DFT results

[r2SCAN+D3(BJ)-ATM] C4H12I6O4Ta2 (P-1): harmonic average of the effective mass of holes over crystal directions = 2.162 m_e
[HSE] CuHgBeS3 (Imm2) (remark: doubtful: it includes the strain energy of another functional's geometry): formation enthalpy = -0.4 eV per atom
[DFT-LDA] K2HgSnSe4 (I-42m): C13 = 14.15 GPa, C33 = 70.00 GPa, C44 = 12.84 GPa, ν_VRH = 0.263, polycrystalline longitudinal elastic wave velocity vl = 2.981 km s⁻¹, transverse wave speed cT in a polycrystalline solid = 1.690 km s⁻¹
[GGA-PBEsol] Ge2Si (P-62m): electronic DOS in a window of about ±0.2 eV centered on the Fermi energy = 0.447 states/eV per atom
[BEEF-vdW] LiS (lithium disulfide) (F-43m): average volume per atom = 21 Å^3/atom
[GGA-PBEsol] Ag3TeSe4 (Cmmm), -1% axial strain in the [001] direction (remark: doubtful): electronic DOS in a window of about ±0.4 eV centered on the Fermi energy = 0.429 states/eV per atom
[DSH] C6H12N2PdS4 (P-1), -3% equibiaxial strain in (100), other strain components zero: calculated Eg = 4.7 eV
[GGA-PBEsol] Ag3Ni4Co (P4mm), +3% (100) biaxial strain: lattice constant c = 7.487 Å, volumetric mass density = 9.841 g cm⁻³, mean distance to the closest neighbouring atom = 2.471 Å, shortest Ag nearest-neighbour distance = 2.585 Å, first-shell Ag bond distance (max.) = 2.973 Å, out-of-plane strain normal to (100) = -3.813 %
[HSE03] AlTi2C MAX phase, +3% (10-10) biaxial strain: average volume per atom = 14 Å^3/atom
[MACE-MPA-0 (machine-learned potential)] MnCrMo2 (Fm-3m): average volume per atom = 13 Å^3/atom
[HSE] SnSeTe, freestanding sheet, in-plane strain: +2%, biaxial: CBM depth below vacuum = 5.6 eV
[OFR2] zinc-blende SiGe (F-43m), +1% uniaxial strain along [001]: electron band mass = 0.28 m_e